compound & space group & system & method & remark & result \\
\hline
cubic AuFe4Zr & F-43m & - & PBEsol+SOC & - & N(E) within ~0.2 eV of EF 1.001 states/eV per atom; largest atomic spin magnetic moment 2.154 Bohr magnetons; maximum absolute local orbital moment 0.053 Bohr magnetons \\
Cd2Zn3S2Se3 & R3m & +1% biaxial strain in the (11-20) plane & HSE06 hybrid DFT & - & computed energy band gap 1.64 eV \\
CdSnSiO5 & C2/c & at 4 GPa & MACE-MPA-0 (machine-learned potential) & without LO-TO splitting & top zone-centre optical mode 925 cm⁻¹ \\
CuNbGe & I4/mmm & - & r2SCAN meta-GGA & doubtful & Drude ħω_p (rms average over x, y and z) 3.091 eV; bare in-plane plasma frequency ωp,ab 3.247 eV; bare c-axis plasma frequency ωp,c 2.753 eV; ρλ along the c-axis 39.29 10⁻¹⁶ Ω m² \\
rhombohedral magnesium cyanamide & R-3m & - & r2SCAN meta-GGA & - & computed minimum direct energy gap 1.226 eV \\
cubic Co2GaRu & Fm-3m & - & r2SCAN meta-GGA & - & average volume per atom 12.4 Å³ per atom \\
tetragonal Ag2BeS4Si & I-42m & - & DFT (PBEsol) & - & formation enthalpy -0.52 eV/atom \\
trigonal CN2O2Y2 & P-3m1 & - & HSE06+BSE & - & binding energy of the first direct exciton 0.700 eV; refractive index at 589 nm including excitonic effects 2.043 \\
CsGaNH & P3m1 & - & M06 & - & computed minimum direct energy gap 3.387 eV \\
orthorhombic Ag2AlCu & Imm2 & - & DFT (PBEsol) & - & N(E) within ~0.2 eV of EF 0.282 states/eV per atom; average Fermi velocity 10.12 10⁵ m/s; Drude ħω_p (rms average over x, y and z) 7.629 eV; direction-averaged ρλ 9.647 10⁻¹⁶ Ω m² \\
monoclinic AuPdZn & Cm & -1.5% biaxial strain in the (001) plane & r2SCAN meta-GGA & - & a 8.438 Å; length of lattice vector b 3.891 Å; lattice parameter c 5.659 Å; theoretical density 13.51 g/cc; average nearest-neighbor distance ⟨dNN⟩ 2.645 Å; shortest Zn–neighbor distance in the first coordination shell 2.599 Å \\
orthorhombic Al2AsGaIn2P4 & Imm2 & - & r²SCAN+D3(BJ) & - & low-frequency dielectric constant 11.3 \\
monoclinic Au4Bi4SiSn & Pm & - & PET-MAD-S 1.6 (machine-learned potential) & - & average volume per atom 25.8 Å³ per atom \\
monoclinic Cd4SSeTe3Zn & Cm & - & HSE06 hybrid DFT & - & computed minimum direct energy gap 1.274 eV \\
monoclinic CdMg3S2Te3Zn & Cm & -2.4% biaxial strain in the (001) plane & r2SCAN meta-GGA & without LO-TO splitting & top zone-centre optical mode 356 cm⁻¹ \\
monoclinic O3S3ScSr2W & Cm & - & HSE06 hybrid DFT & doubtful: a missing or small moment may come from starting with too little spin, or none & computed energy band gap 0.00 eV \\
orthorhombic Au3F2S & Immm & +0.8% uniaxial strain along [100] & HSE06+D3(BJ) & - & N(E) within ~0.2 eV of EF 0.160 states/eV per atom; E_strain 0.254 meV per atom; σ_uniaxial (tensile > 0) 0.625 GPa \\
Ba3GeO5 & P-43m & - & HSE06 hybrid DFT & doubtful: it includes the strain energy of another functional's geometry & formation enthalpy -2.56 eV/atom \\
orthorhombic S3SbY4 & Cmmm & - & r2SCAN meta-GGA & - & λep 0.474; mean free path le of conduction electrons at 300 K 4.780 nm \\
orthorhombic AlGaN2 & Pmmn & -3% biaxial strain in the (100) plane & evGW0@PBEsol & - & computed energy band gap 3.76 eV \\
rhombohedral N6NbTi2W3 & R3 & - & vdW-DF-cx & - & N(E) within ~0.4 eV of EF 0.331 states/eV per atom \\
tetragonal In2Pd3Zn & P4/mmm & on the lattice of Mg2Pd3Zn & r2SCAN meta-GGA & - & average nearest-neighbor distance ⟨dNN⟩ 2.676 Å; mean distance between the indium site and the 14 closest atoms 2.924 Å \\
tetragonal Co3W & I4/mmm & - & EAM (force field) & doubtful: it relaxed to a cell whose proportions differ from the given one's by over 8% & maximum zone-centre phonon frequency ω_max of the modelled cell 298.9 cm⁻¹ \\
orthorhombic GeHfMo & Pnma & -0.5% biaxial strain in the (010) plane & HSE06 hybrid DFT & - & average volume per atom 16.9 Å³ per atom \\
Ni10SnSb & C2/m & - & HISS & - & N(E) within ~0.4 eV of EF 0.598 states/eV per atom; alloy formation enthalpy from the Cmmm parent compounds Ni5Sb and Ni5Sn 150.6 meV per atom \\
orthorhombic scandium(III) selenide & Pnma & +4.5% biaxial strain in the (001) plane & r2SCAN meta-GGA & - & E_strain 32.74 meV per atom; average in-plane stress (tensile positive) 4.941 GPa \\
Cd2Zn3Se3Te2 & R3m & -1% biaxial strain in the (11-20) plane & r2SCAN meta-GGA & - & out-of-plane strain normal to (11-20) 0.881 % \\
trigonal Pt2S8Se2Sn3 & P3m1 & -1.5% uniaxial strain along [11-20], other dimensions held & PET-OMat-S+D3(BJ) (machine-learned potential) & without LO-TO splitting & top zone-centre optical mode 353 cm⁻¹ \\
tetragonal BBaN3Sr2 & P4/mmm & - & r²SCANh & - & average volume per atom 19.0 Å³ per atom \\
BiSbAlS4Br & Cm & -2.4% biaxial strain in the (001) plane & r²SCAN+D3(BJ)-ATM & - & computed minimum direct energy gap 2.058 eV \\
orthorhombic As2BiO8Sc & Pnc2 & - & GAM & - & mean clamped-ion dielectric constant 4.738; zero-frequency electronic refractive index (directional average) 2.177 \\
cubic F6SnSr & Fm-3m & - & HSE06 hybrid DFT & - & formation enthalpy -3.22 eV/atom \\